DFT results

1. amorphous-phase InGaZnO4, In atom (bonded to 6 O; 2.59 Å from the defect) at interstitial H (charge +1; as a hydroxyl; nearest metals Zn at 2.2 Å, In at 2.6 Å, Ga at 2.7 Å, In at 2.8 Å and Ga at 2.9 Å): HSE06 on r2SCAN geometries (remark: such values missed their lab check, which had only other elements; a learned potential made the glass) ¹¹⁵In quadrupolar coupling constant C_Q -263 MHz
2. amorphous In-Ga-Zn oxide (In:Ga:Zn = 3:1:1), In atom (bonded to 5 O; to 6 O without the defect; 3.14 Å from the defect) at an O vacancy (charge +2; the missing O was bonded to 2 In and 2 Zn; nearest metals Zn at 2.2 Å, Zn at 2.7 Å, In at 2.9 Å, Ga at 3.1 Å and Ga at 3.1 Å): DFT-r2SCAN (remark: such values missed their lab check, which had only other elements; a learned potential made the glass) ¹¹⁵In quadrupolar coupling constant C_Q 238 MHz, η_Q 0.20
3. amorphous InGaZnO_x (In/Ga/Zn molar ratio 2/1/1), In atom (neighbours O at 2.10, 2.11, 2.16, 2.17 and 2.22 Å; nearest metal In at 3.15 Å; 2.14 Å from the defect) at an O vacancy (charge +2; the missing O was bonded to 4 In; nearest metals In at 2.1 Å, In at 2.5 Å, In at 2.6 Å, In at 2.7 Å and Zn at 3.6 Å): LAK on r2SCAN geometries (remark: such values missed their lab check, which had only other elements; a learned potential made the glass) ¹¹⁵In quadrupolar coupling constant C_Q 216 MHz, η_Q 0.85
4. amorphous-phase In2O3, In atom (bonded to 6 O; 3.88 Å from the defect) at an O vacancy holding one H (charge -1; as H on metal; the missing O was bonded to 3 In; nearest metals In at 1.4 Å, In at 1.9 Å, In at 2.3 Å, In at 3.1 Å and In at 3.8 Å): LAK on r2SCAN geometries (remark: such values missed their lab check, which had only other elements; a learned potential made the glass; metals trap two of the electrons, and in HSE06 such forms are almost never as stable as charge +1; the sign means little, as η is near 1) ¹¹⁵In quadrupolar coupling constant C_Q 152 MHz
5. amorphous InGaZnO_x (In/Ga/Zn molar ratio 1/1/4), In atom (bonded to 5 O; 2.58 Å from the defect) at interstitial H (charge -1; as a hydroxyl; nearest metals Ga at 2.5 Å, In at 2.5 Å, In at 2.6 Å, In at 2.7 Å and Zn at 2.8 Å): HSE06 on r2SCAN geometries (remark: such values missed their lab check, which had only other elements; a learned potential made the glass; it may ionize in a larger cell; metals trap two of the electrons, and in HSE06 such forms are almost never as stable as charge +1; includes a lasting rearrangement of the glass) ¹¹⁵In quadrupolar coupling constant C_Q 168 MHz
6. amorphous In-Ga-Zn oxide (In:Ga:Zn = 2:1:3), In atom (bonded to 5 O; 2.85 Å from the defect) at interstitial H (charge +1; as a hydroxyl; nearest metals Zn at 2.4 Å, Zn at 2.4 Å, In at 2.7 Å, In at 2.8 Å and In at 2.8 Å): LAK on r2SCAN geometries (remark: such values missed their lab check, which had only other elements; a learned potential made the glass) ¹¹⁵In quadrupolar coupling constant C_Q -237 MHz
7. amorphous In-Ga-Zn oxide (In:Ga:Zn = 1:1:2), In atom (bonded to 5 O at 2.08 to 2.16 Å), defect-free, quenched sample 3: r2SCAN with semicore states (remark: such values missed their lab check, which had only other elements; a learned potential made the glass) ¹¹⁵In quadrupolar coupling constant C_Q 126 MHz
8. amorphous indium-zinc oxide (1:1 In:Zn), In atom (bonded to 6 O at 2.08 to 2.41 Å), pristine, quenched model 4: DFT-r2SCAN (remark: such values missed their lab check, which had only other elements; a learned potential made the glass) ¹¹⁵In quadrupolar coupling constant C_Q 244 MHz, η_Q 0.33
9. amorphous In-Ga-Zn oxide (In:Ga:Zn = 2:2:1), In atom (bonded to 5 O at 2.04 to 2.32 Å), defect-free, quenched sample 6: DFT-r2SCAN (remark: such values missed their lab check, which had only other elements; a learned potential made the glass) ¹¹⁵In quadrupolar coupling constant C_Q -148 MHz, η_Q 0.22
10. amorphous In-Ga-Zn oxide (In:Ga:Zn = 10:1:1), In atom (bonded to 6 O; to 7 O without the defect; 2.60 Å from the defect) at interstitial H (charge +1; as a hydroxyl; nearest metals In at 2.5 Å, In at 2.6 Å, In at 2.7 Å, In at 2.9 Å and In at 3.1 Å): DFT-r2SCAN (remark: such values missed their lab check, which had only other elements; a learned potential made the glass; includes a lasting rearrangement of the glass) ¹¹⁵In quadrupolar coupling constant C_Q 137 MHz, η_Q 0.65
11. amorphous InGaZnO_x (In/Ga/Zn molar ratio 4/1/1), In atom (bonded to 6 O at 2.13 to 2.30 Å), pristine, quenched model 2: r2SCAN with semicore states (remark: such values missed their lab check, which had only other elements; a learned potential made the glass) ¹¹⁵In quadrupolar coupling constant C_Q 174 MHz
12. amorphous indium-gallium oxide (1:1 In:Ga), In atom (bonded to 6 O at 2.11 to 2.24 Å), pristine, quenched model 2: LAK on r2SCAN geometries (remark: such values missed their lab check, which had only other elements; a learned potential made the glass) ¹¹⁵In quadrupolar coupling constant C_Q -105 MHz